{"formula": "gas-phase In(CH3)3 + Si2Cl6 silylation product complex before separation into In(SiCl3)(CH3)2 and SiCl3CH3", "case": "spin multiplicity 1", "xc": "PW6B95-D3(BJ)//ωB97X-D3(BJ)", "remark": "not checked against measurements", "enthalpy at 298 K relative to the separated reactants [kJ/mol]": -111.6}
{"formula": "intermediate of the gas-phase protolysis Ru(CH2CHCH2)2(cod) + HI → Ru(CH2CHCH2)(cod)I + CH3CHCH2", "case": "singlet, whose only reacting bonds are the old Ru-C and the new H-C; cod: 1,5-cyclooctadiene", "xc": "ωB97M-V//ωB97X-D3(BJ)", "remark": "not checked against measurements", "enthalpy at 298 K relative to the separated reactants [kJ/mol]": 18.0}
{"formula": "product adduct in the gas-phase ligand-exchange reaction of In(C2H5)2(CH3) with Zn(C2H5)2 to give In(C2H5)3 and Zn(C2H5)(CH3)", "case": "spin multiplicity 1", "xc": "r2SCAN-D4//ωB97X-D3(BJ)", "remark": "not checked against measurements", "enthalpy at 298 K relative to the separated reactants [kJ/mol]": -36.3}
{"formula": "the product complex of the gas-phase ligand exchange Ta(CH3)2F3 + Al(CH3)3 → Ta(CH3)3F2 + Al(CH3)2F", "case": "singlet", "xc": "PW6B95-D3(BJ)//ωB97X-D3(BJ)", "remark": "not checked against measurements", "enthalpy at 298 K relative to the separated reactants [kJ/mol]": -118.1}
{"formula": "intermediate of the gas-phase ligand exchange MoCp2Cl2 + AlCl3 → MoCpCl3 + AlCpCl2", "case": "singlet state, old and new bonds both present", "xc": "PBE0-D3(BJ)//ωB97X-D3(BJ)", "remark": "not checked against measurements; spin-contaminated", "enthalpy at 298 K relative to the separated reactants [kJ/mol]": 26.8}
{"formula": "the product complex of the gas-phase reaction Mo(MeCp)(CO)2(NO) + SiH(OSiH3)3 → MoH(CO)2(NO) + Si(OSiH3)3(cyclo[C(CH3)CHCHCHCH])", "case": "singlet; second reactant: a molecular model of a hydride; surface modeled: silica", "xc": "r2SCAN-D4//ωB97X-D3(BJ)", "remark": "not checked against measurements", "enthalpy at 298 K relative to the separated reactants [kJ/mol]": 134.6}
{"formula": "product complex of the gas-phase abstraction Ni(tmeda)Cl2 + NH2 → Ni(CH3N(CH2)CH2CH2N(CH3)CH3)Cl2 + NH3", "case": "doublet; tmeda: tetramethylethylenediamine", "xc": "PW6B95-D3(BJ)//ωB97X-D3(BJ)", "remark": "not checked against measurements; spin-contaminated", "enthalpy at 298 K relative to the separated reactants [kJ/mol]": -158.7}
{"formula": "encounter complex for gas-phase formation of Ta(N(CH3)2)(CH3)2Cl2 and SiH3CH3 from Ta(CH3)3Cl2 and SiH3N(CH3)2 by ligand exchange", "case": "spin multiplicity 1", "xc": "ωB97M-V//ωB97X-D3(BJ)", "remark": "not checked against measurements", "enthalpy at 298 K relative to the separated reactants [kJ/mol]": -24.1}
{"formula": "gas-phase intermediate of the ligand exchange RhCl3 + Al(N(CH3)2)3 → Rh(N(CH3)2)Cl2 + Al(N(CH3)2)2Cl", "case": "singlet state, old and new bonds both present", "xc": "ωB97M-V//ωB97X-D3(BJ)", "remark": "not checked against measurements; a ground state's spin is unsure", "enthalpy at 298 K relative to the separated reactants [kJ/mol]": -361.4}
{"formula": "product adduct in the gas-phase ligand-exchange reaction of Al(C2H5)2Cl with Zn(C2H5)2 to give Al(C2H5)3 and Zn(C2H5)Cl", "case": "spin multiplicity 1", "xc": "PBE0-D3(BJ)//ωB97X-D3(BJ)", "remark": "not checked against measurements", "enthalpy at 298 K relative to the separated reactants [kJ/mol]": -69.1}
{"formula": "reactant complex of the gas-phase reaction Mo(cyclo[CH2CHCHCHCHCHCH])(CO)2 + Si(OH)3(Si(OH)3) → Mo(cyclo[CH2CHCHCHCHCHCH])(Si(OH)3)2(CO)2", "case": "singlet; second reactant: a molecular model of an oxygen vacancy, which is an Si-Si bond; surface modeled: silica", "xc": "r2SCAN-D4//ωB97X-D3(BJ)", "remark": "not checked against measurements", "enthalpy at 298 K relative to the separated reactants [kJ/mol]": -117.1}
{"formula": "product complex of the gas-phase abstraction Pt(CH3)3Cp + O → Pt(CH2)(CH3)2Cp + OH", "case": "spin triplet", "xc": "r2SCAN-D4//ωB97X-D3(BJ)", "remark": "not checked against measurements", "enthalpy at 298 K relative to the separated reactants [kJ/mol]": -72.1}